Task: estimate the PBEsol result for SnIrS (space group P21/c).
Answer: energy of formation -0.5 eV/atom

Task: estimate the r2SCAN result for Fe4BeP (space group I422).
Answer: lead of parallel spins over the best other order 105 meV per magnetic atom

Q: What does HSE06 give for GeAs₂Te₄ (space group R3̄m)?
A: The calculated least direct gap is 0.63 eV.

Task: estimate the r2SCAN result for K₂PdC₄ (space group P3̄m1).
Answer: net moment 0.0 μB/atom